When the reaction CH3OH* → CH2OH* + H* on Ru(10-15) precovered with 1.2 dmbd per nm² (1.69 nm² cell, dmbd: 2,3-dimethylbutadiene) is calculated with optB88-vdW//rev-vdW-DF2 (remark: the same calculation in rev-vdW-DF2 missed its lab check on clean surfaces' barriers; the clean surface's cell may differ in width), the energy of the transition state less that on the clean surface, both relative to the gas is 0.01 eV.